DFT results

Crystal, Case, Functional, Remark, Energy of the transition state relative to the neutral site alone and H2 in the gas [eV]
an O vacancy near the interface of amorphous HfO2 on amorphous SiO2 (model 2), "5.4 Å into the amorphous HfO2 from interface 1, total charge 0, reaction: among the atoms of the O vacancy + H2, a step that breaks Hf-H, Hf-H, Hf-H and Hf-O and forms Hf-H, Hf-H, Hf-O, Hf-H and Hf-O", r²SCAN+rVV10, one path at one site in one model; a more direct path may be much lower; not checked against measurements, -0.49